Computed values

optB88-vdW//r²SCAN+rVV10 predicts that the reaction [C6H6N]* + SiH3(NSi2H6) → NSi2H6* + [C6H6N]SiH3* at a full inhibitor layer of aniline (bound by aniline → C6H6N* + ½ H2; 4.5 per nm²), less one molecule per cell, on bare TiN(100) surface (1.78 nm² cell) (remark: not checked against measurements) has an energy change of reaction from isolated reactants to adsorbed products of -0.01 eV.
ωB97M-V//r²SCAN+rVV10 predicts that the reaction Mo(NMe2)3* + H2 → MoH(NMe2)2* + HNMe2 on methylated amorphous SiO2 (a model of SiOCH), with 2.8 Si-CH3 and 1.4 OH per nm², carrying the product of O-H* + Mo(NMe2)4 → O-Mo(NMe2)3* + HNMe2 (1.45 nm² cell) (remark: not checked against measurements; a structure isn't fully relaxed; one patch of a glass that a learned potential made; the reference surface isn't in its lowest form; the reference surface relaxed to a lower form; the slab may have a lower form) has an energy change of reaction from isolated reactants to adsorbed products of -0.33 eV, an overall energy change of reaction from isolated reactants to isolated products of 0.60 eV and a desorption energy of the gaseous by-product of 0.93 eV.
transition-state theory on rev-vdW-DF2//r²SCAN+rVV10 predicts that the reaction MoO2Cl2 → MoOCl2* + O* on Cu(100)(c(2×2))-Cl with Cl at θ = 0.5 in hollow sites of fourfold coordination (1.01 nm² cell, gas at 10 Pa) (remark: this method missed its lab check on sticking probabilities; with estimated vibrations) has a log10(k/s⁻¹) from the adsorbed state at 250 °C of -9.5.
r²SCAN+rVV10 gives the reaction Hf(MeCp)2Me(OMe) → Hf(MeCp)2(OMe)* + Me* (Hf(MeCp)2Me(OMe) = methoxo(methyl)bis(methylcyclopentadienyl)hafnium) on Ru(0001)-(1×1)-H with H in fcc sites (1.01 nm² cell) (remark: not checked against measurements) an energy change of reaction from isolated reactants to adsorbed products of -0.33 eV.
transition-state theory on rev-vdW-DF2//r²SCAN+rVV10 gives tricarbonyl(trimethylenemethane)ruthenium adsorbed on a full inhibitor layer of butanethiol (bound by BuSH + F* → C4H9S* + HF; 4.2 per nm²), less one molecule per cell, on a-HfO$_{2}$ with 6.7 F/nm² (1.19 nm² cell, gas at 10 Pa) (remark: not checked against measurements; one patch of a glass that a learned potential made; the slab has a lower form; with estimated vibrations) a log10 of the fractional coverage of physisorbed or chemisorbed intact molecules in equilibrium with the gas at 250 °C, not counting reactions of -8.4.
transition-state theory on optB88-vdW//r²SCAN+rVV10 gives the reaction [C8H17O3P]H* + HfCl4 → [C8H17O3P]HfCl3* + HCl at a full inhibitor layer of octylphosphonic acid (bound by OctPO3H2 → PC8H18O3* + ½ H2; 5.4 per nm²), less one molecule per cell, on bare W(110) (1.48 nm² cell, gas at 10 Pa) (remark: not checked against measurements; from a constrained structure, not a true saddle; the final products' energy is unknown; the reference layer relaxed to a lower form; the top may be a constrained point on the way into the layer; with estimated vibrations) a common logarithm of the net per-site reaction rate in s⁻¹ at 150 °C, competition from other reactions ignored of -34.4, a common logarithm of the net per-site reaction rate in s⁻¹ at 250 °C, competition from other reactions ignored of -28.0 and a common logarithm of the net per-site reaction rate in s⁻¹ at 350 °C, competition from other reactions ignored of -23.6.
transition-state theory on rev-vdW-DF2//r²SCAN+rVV10 gives the reaction Hf(NMe2)4 → Hf(NMe2)3* + NMe2* (Hf(NMe2)4 = tetrakis(dimethylamido)hafnium) on bare Ir(111) (1.02 nm² cell, gas at 10 Pa) (remark: this method missed its lab check on sticking probabilities; crowded by its periodic images; the saddle may be that of another motion; with estimated vibrations) a log10(k/s⁻¹) from the adsorbed state at 250 °C of 6.7.
transition-state theory on rev-vdW-DF2//r²SCAN+rVV10 gives the reaction [C8H18O3P]* + Mo(CO)6 → [C8H18O3P]Mo(CO)5* + CO at a full inhibitor layer of octylphosphonic acid (bound by OctPO3H2 + NH2* → PC8H18O3* + NH3; 4.3 per nm²), less one molecule per cell, on amorphous Si$_{3}$N$_{4}$ surface with 4.3 NH$_{2}$ nm⁻² and 4.3 NH nm⁻² (1.16 nm² cell, gas at 10 Pa) (remark: not checked against measurements; its edge-sharing tetrahedra may be unusually reactive; one patch of a glass that a learned potential made; the reference layer relaxed to a lower form; the slab has a lower form; with estimated vibrations) a common logarithm of the net per-site reaction rate in s⁻¹ at 150 °C, competition from other reactions ignored of -20.9, a common logarithm of the net per-site reaction rate in s⁻¹ at 250 °C, competition from other reactions ignored of -17.0 and a common logarithm of the net per-site reaction rate in s⁻¹ at 350 °C, competition from other reactions ignored of -14.3.